First-principles data

Formula, Symmetry, Case, Functional, Remark, Result
"TeH(NiPr₂)⁻(g, loosely bound complex) → Te(NiPr₂)⁻(g) + H(g)", -, -, ωB97M-V//ωB97X-D3(BJ), not checked against measurements, dissociation energy at 0 K 1.73 eV
the reaction SiF4* → SiF3* + F* on Si-terminated ZrSi2(021) (axes c < a < b), -, -, rev-vdW-DF2, not checked against measurements, reaction energy (each species adsorbed separately) -0.84 eV
SiO₂ film on (11̄00)-oriented 4H-SiC, -, Si atom (bonded to 3 O at 1.59 to 1.91 Å and 1 C at 1.87 Å; 2.7 Å from the defect's centre; 0.7 Å into the amorphous SiO2 from the interface) at an O vacancy (charge +2; 0.3 Å into the amorphous SiO2 from the interface) in a stack, HSE06 ΔSCF, atoms' shifts narrowly missed their lab check; one small model of the interface; the frozen core made Si's shifts 12% too large in test molecules, core-level Si 2p binding-energy shift (relative to the same atom without the defect) 1.93 eV
"SiO₂ (amorphous, 1.4 free OH/nm²)", -, "one impact of a neutral 25 eV O atom, incident along the normal, aimed at a point 0.1 Å from the highest Si atom, on a line that passes 1.28 Å from O at the top and 1.96 Å from H 0.1 Å above the top, slab at 0 K, at the moment of the greatest force on the projectile", PBEsol on r2SCAN geometries, "not checked against measurements; one trajectory, not a mean; a learned potential made the glass", potential energy (relative to the slab at rest and the projectile far away) 15.86 eV
β-Si3N4, P63/m, "Mg on Si's site next to interstitial O, charge -1, spin 1/2, about Cs symmetry, nucleus: N with 1 O at 1.34 Å, 2 Si at 1.79 Å and 1 Mg at 2.22 Å, 1.34 Å from the atom with the most spin", PBEsol on HSE06 geometries, -, isotropic ¹⁴N hyperfine coupling a 8.89 MHz; axial ¹⁴N hyperfine coupling b (A∥ = a + 2b) 12.6 MHz; quadrupole coupling eQVzz/h of ¹⁴N 4.00 MHz; net spin on the atom (in its Voronoi cell) 0.243 electrons
an extra Ni atom in amorphous Nb2O5, -, "charge 0, mean over cells", r²SCAN, not checked against measurements; a learned potential made the glass; charge or spin leaves the guest in some cells; an electronic state is unsure, barrier to migrate 10 Å from its lowest site 1.12 eV
hexagonal titanium silicon carbide, P6₃/mmc, "Mg_Ti defect, the lowest of the inequivalent sites", PBEsol on r2SCAN geometries, not checked against measurements, solution energy (against bulk Mg and bulk Ti) 2.94 eV
cubic ScAl, Pm3̄m, "W diffusing by the vacancy mechanism, starting from W on Sc's site and a vacancy of Sc, whose lowest pair has W moved to Al's site, rich limits set by the pure elements or spontaneous vacancies, ignoring other compounds", optB86b-vdW on r2SCAN geometries, the same calculation in r2SCAN missed its lab check; diffusion in real samples may be far faster, activation energy of diffusion with equilibrium vacancies (Sc-rich) 2.42 eV; activation energy of diffusion with equilibrium vacancies (Al-rich) 1.46 eV
slab of GaN with SiO₂-covered polar faces, -, Ga atom (bonded to 1 O at 1.79 Å and 2 N at 1.84 to 1.85 Å; bonded to the added O; 0.9 Å into the GaN from the interface at the Ga face (0001) of GaN) at a Ga dangling bond (backed by three N) with added O (charge +1; 0.3 Å into the GaN from the interface at the Ga face (0001) of GaN) in a stack, r2SCAN ΔSCF on HSE06 geometries, atoms' shifts narrowly missed their lab check; one small model of the interface, core-level Ga 2p binding-energy shift (relative to the mean line inside the GaN without the defect) 1.24 eV
surface reaction SiH₂Cl₂_ad → SiH₂Cl_ad + Cl_ad on Si-terminated WSi₂(112) (tetragonal phase) in the presence of 12.9 coadsorbed O per nm², -, 1.24 nm² cell, harmonic transition-state theory on optB88-vdW//rev-vdW-DF2, "the same calculation in rev-vdW-DF2 missed its lab check on clean surfaces' barriers; the surface itself rearranges; the barrier may be too high, as the path starts above the reactants' lowest state; the layer rearranges into a higher form than its reference, and a lower one may exist; may include a further rebuilding of the surface", "log10 of the forward rate constant in s⁻¹ (200 °C) -16.8; log10 of the forward rate constant in s⁻¹ (300 °C) -11.8; log10 of the forward rate constant in s⁻¹ (400 °C) -8.3; log10 of the backward rate constant in s⁻¹ (300 °C, per site at unit coverages) -14.5"
amorphous InGaO_x (In/Ga = 1/2), -, "H atom (neighbours Ga at 1.72 Å (which has 4 O), Ga at 1.75 Å (4 O); nearest O at 2.48 and 2.54 Å) at an O vacancy holding one H (charge -1; as H on metal; the missing O was bonded to 1 In and 3 Ga; nearest metals Ga at 1.7 Å, Ga at 1.9 Å, Ga at 2.2 Å, In at 2.5 Å and Ga at 3.4 Å)", LAK on r2SCAN geometries, "such values missed their lab check, which had only other elements; a learned potential made the glass; it may ionize in a larger cell; metals trap two of the electrons, and in HSE06 such forms are almost never as stable as charge +1", quadrupole coupling C_Q of ²H 0.084 MHz; field-gradient asymmetry η 0.04
rhombohedral LaAlO3, R-3c, "Sr on La's site, with the pure elements as reservoirs", HSE06, a lower state may be missing; a hybrid suits this metal reservoir poorly; not checked against measurements, formation energy with Fermi level in mid gap 1.97 eV; most stable charge with Fermi level in mid gap -1 e; formation energy with Fermi level at valence band top (charge -1) 4.71 eV
"Si(100)-(2×1):H,NH₂ with one of each on every dimer and all NH₂ along the same edge of the row", -, "Si atom (bonded to 2 H and 2 I, and to N of the surface) of intact adsorbed SiH2I2, coverage 0.85 per nm²", PBEsol ΔSCF on r2SCAN+rVV10 geometries, "its lab check passed, but had no case like this; at best metastable, as a reacted form is lower", "core-level Si 2p3/2 binding energy (from the vacuum level of the adsorbate-free surface, calibrated to one measured line) 105.38 eV; core-level Si 2p3/2 binding-energy shift (relative to the substrate's own line) 1.99 eV"
Ga on Si's site near the interface of Si3N4 on the polar faces of Al0.25Ga0.75N, -, "2.8 Å into the amorphous Si3N4 from interface 2, the N face, (000-1), of Al0.25Ga0.75N against Si3N4, at a site bonded to 4 N", HISS, one site in one model; not converged with the cell's size; the same calculation in HSE06 missed its lab check, effective correlation energy U (charge -1) 3.82 eV; effective correlation energy U (charge -2) -0.62 eV
amorphous-phase Ga₂O₃, -, nearest metal to an H on metal at interstitial H (charge -1), LAK ΔSCF on r2SCAN geometries, not checked against measurements; a learned potential made the glass; some sites aren't minima in HSE06; some sites include a lasting rearrangement of the glass; most sites probably have a lower form, scatter (1σ) of the core-level Ga 2p binding-energy shift (over 33 sites where that is Ga) 0.24 eV
amorphous InGaO_x (In/Ga = 2/1), -, "O atom (bonded to 3 In and 1 Ga at 1.86 to 2.37 Å), defect-free, quenched sample 8", r²SCAN, such values missed their lab check; a learned potential made the glass, quadrupole coupling C_Q of ¹⁷O -2.61 MHz; field-gradient asymmetry η 0.62
elementary step CH₃CH₂CH₃* → CH₃CH₂CH₂* + H* on the Al/Cu-terminated θ-CuAl₂(101) surface, -, -, r2SCAN+rVV10//rev-vdW-DF2, the same calculation in rev-vdW-DF2 missed its lab check, activation barrier from the adsorbed reactant 1.49 eV; energy of the transition state relative to the gas-phase reactant 1.21 eV
(0001) LaF₃ surface, -, "ligand transfer F* + BBr3 → Br* + BFBr2, which hands Br to a top La atom (originally bonded to 9 F), 1.33 nm² cell", r2SCAN+rVV10, this method missed its lab check on barriers; a lower path may exist, activation barrier (from the adsorbed state) 0.66 eV; transition-state energy (relative to the separated reactants) -0.79 eV; reverse barrier (from the adsorbed products) 1.41 eV
hydroxylated (111) surface of bixbyite-type Y₂O₃ with a bridging OH coverage of 3.1 nm⁻², -, "C atom (in C5HF6O2; bonded to O and 2 C; one of 2 alike) of reacted hexafluoroacetylacetone (enol) (split into C5HF6O2 (on Y) and H (on O)), coverage 0.52 per nm²", r2SCAN on r2SCAN+rVV10 geometries, other products may be lower, Bader charge of C (ground state) 0.96 e; range of the initial-state C 1s shifts over the like atoms (highest less lowest) 0.06 eV
ScCp2Cl adsorbed on Al/Sc-terminated Al3Sc(111) precovered with 5.4 C2H5 per nm², -, 2.03 nm² cell, RPBE//rev-vdW-DF2, the same calculation in rev-vdW-DF2 missed its lab check on clean surfaces, adsorption energy (negative if bound) 0.48 eV
SiMe4 adsorbed on bare InP(110), -, "coverage 0.68 per nm², intact", r2SCAN+rVV10, this method missed its lab check, adsorption energy (negative if bound) -0.55 eV
amorphous In-Ga-Zn-O (In:Ga:Zn = 3:2:1), -, "O atom (bonded to 2 In, 1 Ga and 1 Zn; 3.22 Å from the defect) at an O vacancy (charge +2; the missing O was bonded to 1 In, 2 Ga and 1 Zn; nearest metals Zn at 2.4 Å, Ga at 2.5 Å, In at 2.8 Å, Ga at 2.9 Å and Ga at 3.5 Å)", LAK on r2SCAN geometries, such values missed their lab check; a learned potential made the glass, quadrupole coupling C_Q of ¹⁷O -2.77 MHz
the reaction AlH3(N(CH3)3)* → AlH2(N(CH3)3)* + H* on Mo(110) precovered with 8.0 Cl per nm², -, 1.12 nm² cell, harmonic transition-state theory on rev-vdW-DF2, "this method missed its lab check on clean surfaces' barriers; the barrier may be too high, as the path starts above the reactants' lowest state; the saddle has no imaginary mode on a rigid slab; the layer rearranges into a higher form than its reference, and a lower one may exist; may be too fast, as any rise to the separated fragments isn't counted", "log10 of the reaction probability per collision from the gas (300 °C, if the layer doesn't block it) 0.0"
"aqueous Ge(OH)₃-OGe(OH)₃ + HF₂⁻ reaction (Ge–O cleavage, GeO₂ cluster model)", -, "1 further explicit water, etchant at 1 mol/L, associative path", ωB97M-V/SMD//B3LYP-D4, this method missed its lab check; with so few waters the barrier may be far off, gas-phase electronic part of the Gibbs energy barrier at 25 °C -0.1 kJ/mol; continuum solvation part of the Gibbs energy barrier at 25 °C 18.3 kJ/mol; zero-point part of the Gibbs energy barrier at 25 °C 2.7 kJ/mol; thermal enthalpy part of the Gibbs energy barrier at 25 °C -1.4 kJ/mol; entropic (-TΔS) part of the Gibbs energy barrier at 25 °C 2.2 kJ/mol
amorphous GaZnO_x (Ga/Zn = 1/5), -, "O atom (bonded to 1 Ga and 3 Zn; 2.74 Å from the defect) at an O vacancy holding two H (charge +2; as one H on metal and a hydroxyl; the missing O was bonded to 2 Ga and 1 Zn; nearest metals Ga at 1.7 Å, Zn at 2.0 Å, Ga at 2.9 Å, Zn at 3.0 Å and Ga at 3.3 Å)", LAK on r2SCAN geometries, such values missed their lab check; a learned potential made the glass, quadrupole coupling C_Q of ¹⁷O 2.28 MHz
NiSi, Pnma, "free-standing 1.11 nm thick (001) film, 16 atomic layers, both faces Si-terminated and cut 0.59 Å above the next Ni layer, with 5.9 F atoms/nm² adsorbed in an ordered layer on the top face, 300 K, current along [100]", r²SCAN, not checked against measurements, ballistic conductance per width 6.76 G₀/nm; ballistic conductance per cross-sectional area 0.470 ×10¹⁵ S/m²; ratio to the bulk's ballistic conductance per area 0.726; ratio to the bulk's conductivity (at the same constant relaxation time) 0.453; ratio to the clean film's ballistic conductance (along the same crystal direction) 1.06
amorphous In-Zn oxide (In:Zn = 2:1), -, "In atom (bonded to 5 O; 3.77 Å from the defect) at an O vacancy (charge +2; the missing O was bonded to 2 In and 2 Zn; nearest metals Zn at 2.0 Å, In at 2.2 Å, Zn at 2.3 Å, In at 2.4 Å and In at 3.6 Å)", HSE06 on r2SCAN geometries, "such values missed their lab check, which had only other elements; a learned potential made the glass; includes a lasting rearrangement of the glass", quadrupole coupling C_Q of ¹¹⁵In 194 MHz
Cr-doped polar orthorhombic HfO₂ (Pca2₁) with Cr on 12.5% of cation sites and charge-compensating vacancies on 3.12% of O sites, -, "stress-free, one quasi-random Hf28Cr4O62 cell, uniform polarization reversal with the polar and spacer layers swapping roles", r²SCAN, the same calculation in r2SCAN+rVV10 missed its lab check; another path to the same state is lower; real films switch at far lower fields, intrinsic coercive field from the path's steepest slope (forward) 14.1 MV/cm; intrinsic coercive field from the path's steepest slope (backward) 12.0 MV/cm
hexagonal aluminum nitride, P6₃mc, "Co substituting for Al at a mixed (a+c) threading dislocation, Burgers vector 1/3⟨11-23⟩, line along [0001], glide plane (1-100), lowest core structure found, one defect per 10.0 Å of line", r²SCAN, -, "distance from Co to its nearest atom (in the bulk, charge -1) 2.01 Å; Löwdin charge of Co (in the bulk, charge -1) 1.23 e; Hirshfeld moment of Co (in the bulk, charge -1) 2.48 μB"
Rh, Fm-3m, "cleavage through a sheet of P on Rh sites in the (111) plane, 4.0 P per nm² or 1 per 4 primitive cells of the plane, neutral cell, cut between atomic planes 2.19 Å apart", PBEsol on rescaled r2SCAN geometries, not checked against measurements, relaxed work of separation (both faces together) 4.07 J/m²
the gas-phase dissociative electron attachment e⁻ + TeCl(NHtBu) → Te(NHtBu) + Cl⁻, -, -, ωB97M-V//ωB97X-D3(BJ), not checked against measurements, thermochemical threshold energy at 0 K -0.83 eV
rhombohedral bismuth telluride, R3̄m, Fe_Bi defect, HSE06, this method missed its lab check, highest stable charge 0.00 e; lowest stable charge -1 e